Computed values

orthorhombic Ca2Cu2Ga (space group Immm, orthorhombic) by r²SCAN → crystal density 4.49 g/cm³, energy above the lowest-energy combination of other phases -7 meV atom⁻¹, cohesive energy per atom 3.26 eV per atom, density of states at the Fermi level 0.42 per eV per atom
Th4Ge3S (space group I4/mmm) by r²SCAN → ω_p,mid/ω_p,max (principal values) 1, α_sol (flat surface) 56 %, visible light transmittance of a film 10 nm thick 35 %, LSPR quality factor −ε′/ε″ (λ = 633 nm) 0.00, reflectance at 633 nm 42 %, difference in %R between polarizations (λ = 633 nm) 3 points
rhombohedral Li2ZrTeO6 (space group R3, rhombohedral) by r2SCAN+rVV10 → ΔH_f -2.35 eV per atom
Th2BI2 (space group R-3m) by rev-vdW-DF2 → total magnetic moment per atom 0.00 μ_B/atom
hexagonal Mg3Ag (space group P63/mmc, hexagonal), (30-31)-oriented surface by r²SCAN → surface energy per unit area 0.83 J m⁻²
tetragonal VAl2 (space group I41/amd, tetragonal) by r²SCAN → modulus of rigidity 90 GPa, elastic modulus (E) 221 GPa
orthorhombic La7Pb3O2 (space group Cmmm, orthorhombic) by r2SCAN+rVV10 → total magnetic moment per atom 0.00 μ_B/atom
BiRu2O7 (space group I212121) by r²SCAN → total magnetic moment per atom 0.00 μ_B/atom